At the r2SCAN+rVV10 level, ytterbium diiodide [P63mc, no. 186] shows a calculated bandgap of 0.83 eV.
According to r2SCAN meta-GGA, YScCu2In [P42/mnm, no. 136] has a magnetic moment per atom of 0.00 μB per atom.